First-principles data

At the HSE level, KRhTeSe (R3m) shows a mass per unit volume of 5.696 g cm⁻³, a mean nearest-neighbour distance of 2.745 angstrom, a Se–neighbour distance averaged over the 3 closest atoms of 2.584 angstrom and a Te–neighbour distance averaged over the 3 closest atoms of 2.628 angstrom.
At the r²SCAN level, Ir4Bi3SbP4 (P1) shows a mass per unit volume of 11.60 g cm⁻³, a mean nearest-neighbour distance of 2.439 angstrom, a unit-cell parameter a of 6.281 angstrom, a b-axis length of 6.356 angstrom, a c-axis length of 6.372 angstrom and a Sb–neighbour distance averaged over the 4 closest atoms of 2.697 angstrom.